Computed values

DD-RSH-CAM gives Mo_Zr in t-zirconium dioxide a Mo–O nearest-neighbour bond length for charge -1 of 2.08 Å, a Mo displacement from the ideal lattice site, charge state -1 of 0.00 Å, a Mo–O nearest-neighbour bond length for charge -2 of 2.05 Å and a Mo displacement from the ideal lattice site, charge state -2 of 0.32 Å.
HSE06 predicts that interstitial Mo in wurtzite ZnO [P63mc] (remark: the guest may have taken a host atom's site; this charge state isn't settled) has a Mo–O nearest-neighbour bond length for charge +6 of 1.78 Å, a Mo–O nearest-neighbour bond length for charge +5 of 1.80 Å and a Mo–O nearest-neighbour bond length for charge +4 of 1.87 Å.
DD-RSH-CAM predicts that Mo_Ta in ferroelectric lithium tantalate [R3c] (remark: this charge state isn't settled) has a Mo–O nearest-neighbour bond length for charge +1 of 1.78 Å, a Mo displacement from the ideal lattice site, charge state +1 of 0.03 Å, a Mo–O nearest-neighbour bond length for charge 0 of 1.78 Å, a Mo displacement from the ideal lattice site, charge state 0 of 0.04 Å, a Mo–O nearest-neighbour bond length for charge -1 of 1.94 Å and a Mo displacement from the ideal lattice site, charge state -1 of 0.06 Å.
HSE06 gives Mo_i in β-gallium(III) oxide [C2/m] (remark: this charge state isn't settled) a Mo–O nearest-neighbour bond length for charge +6 of 1.74 Å, a Mo–O nearest-neighbour bond length for charge +5 of 1.92 Å, a Mo–O nearest-neighbour bond length for charge +4 of 1.98 Å, a Mo–O nearest-neighbour bond length for charge +3 of 2.00 Å and a Mo–O nearest-neighbour bond length for charge +2 of 1.99 Å.
DD-RSH-CAM predicts that Mo_Y in bixbyite yttria (on the 8a site with 6 O neighbours at a mean 2.28 Å) has a Mo–O nearest-neighbour bond length for charge +3 of 1.92 Å, a Mo displacement from the ideal lattice site, charge state +3 of 0.00 Å, a Mo–O nearest-neighbour bond length for charge +2 of 1.99 Å, a Mo displacement from the ideal lattice site, charge state +2 of 0.00 Å, a Mo–O nearest-neighbour bond length for charge +1 of 2.05 Å and a Mo displacement from the ideal lattice site, charge state +1 of 0.00 Å.
r²SCAN gives Mo on Hf's site in HfSiO4 [I41/amd] a Mo–O nearest-neighbour bond length for charge -4 of 2.16 Å and a Mo displacement from the ideal lattice site, charge state -4 of 0.58 Å.
DD-RSH-CAM gives Mo_Ti in cubic STO a Mo–O nearest-neighbour bond length for charge +2 of 1.89 Å, a Mo displacement from the ideal lattice site, charge state +2 of 0.00 Å, a Mo–O nearest-neighbour bond length for charge +1 of 1.87 Å, a Mo displacement from the ideal lattice site, charge state +1 of 0.00 Å, a Mo–O nearest-neighbour bond length for charge 0 of 1.97 Å and a Mo displacement from the ideal lattice site, charge state 0 of 0.00 Å.
DD-RSH-CAM gives Mo_W in tungsten(VI) oxide [P2_1/c] a Mo–O nearest-neighbour bond length for charge -2 of 1.69 Å and a Mo displacement from the ideal lattice site, charge state -2 of 0.11 Å.
DD-RSH-CAM predicts that Mo_Be in wurtzite beryllia has a Mo–O nearest-neighbour bond length for charge -3 of 2.09 Å, a Mo displacement from the ideal lattice site, charge state -3 of 0.41 Å, a Mo–O nearest-neighbour bond length for charge -4 of 2.02 Å and a Mo displacement from the ideal lattice site, charge state -4 of 0.20 Å.
HSE06 gives Mo_Ti in tetragonal BTO (remark: the perfect host is probably unstable at 0 K) a Mo–O nearest-neighbour bond length for charge +2 of 1.80 Å, a Mo displacement from the ideal lattice site, charge state +2 of 0.05 Å, a Mo–O nearest-neighbour bond length for charge +1 of 1.86 Å, a Mo displacement from the ideal lattice site, charge state +1 of 0.08 Å, a Mo–O nearest-neighbour bond length for charge -1 of 2.08 Å and a Mo displacement from the ideal lattice site, charge state -1 of 0.12 Å.
r²SCAN predicts that Mo_i in sinoite (disilicon dinitride oxide) has a Mo–O nearest-neighbour bond length for charge +3 of 2.11 Å, a Mo–O nearest-neighbour bond length for charge +2 of 2.19 Å, a Mo–O nearest-neighbour bond length for charge +1 of 2.31 Å, a Mo–N nearest-neighbour bond length for charge 0 of 2.23 Å, a Mo–N nearest-neighbour bond length for charge -1 of 2.22 Å and a Mo–N nearest-neighbour bond length for charge -2 of 2.20 Å.
r²SCAN+rVV10 gives Mo on Sn's site in α-SnO [P4/nmm] a Mo–O nearest-neighbour bond length for charge +1 of 1.97 Å, a Mo displacement from the ideal lattice site, charge state +1 of 0.28 Å, a Mo–O nearest-neighbour bond length for charge 0 of 2.09 Å and a Mo displacement from the ideal lattice site, charge state 0 of 0.31 Å.
r²SCAN gives Mo on Zr's site in Pb2ZrTiO6 [R3m] a Mo–O nearest-neighbour bond length for charge -1 of 2.07 Å and a Mo displacement from the ideal lattice site, charge state -1 of 0.12 Å.
DD-RSH-CAM predicts that Mo_i in alpha-aluminum oxide [R-3c] has a Mo–O nearest-neighbour bond length for charge +6 of 1.73 Å, a Mo–O nearest-neighbour bond length for charge +2 of 2.07 Å, a Mo–O nearest-neighbour bond length for charge +1 of 2.11 Å, a Mo–O nearest-neighbour bond length for charge 0 of 2.17 Å, a Mo–O nearest-neighbour bond length for charge -2 of 2.16 Å and a Mo–O nearest-neighbour bond length for charge -4 of 2.16 Å.
HSE06 gives Mo_i in magnesium aluminum oxide spinel [Fd-3m] (remark: this charge state isn't settled) a Mo–O nearest-neighbour bond length for charge +5 of 1.82 Å, a Mo–O nearest-neighbour bond length for charge +4 of 1.99 Å, a Mo–O nearest-neighbour bond length for charge +3 of 2.03 Å, a Mo–O nearest-neighbour bond length for charge +2 of 2.09 Å, a Mo–O nearest-neighbour bond length for charge +1 of 2.14 Å and a Mo–O nearest-neighbour bond length for charge -1 of 1.95 Å.
HSE06 gives Mo_In in bixbyite indium(III) oxide [Ia-3] (on the 24d site with 6 O neighbours at a mean 2.19 Å) a Mo–O nearest-neighbour bond length for charge +3 of 1.83 Å, a Mo displacement from the ideal lattice site, charge state +3 of 0.07 Å, a Mo–O nearest-neighbour bond length for charge +2 of 1.88 Å, a Mo displacement from the ideal lattice site, charge state +2 of 0.05 Å, a Mo–O nearest-neighbour bond length for charge +1 of 2.00 Å and a Mo displacement from the ideal lattice site, charge state +1 of 0.04 Å.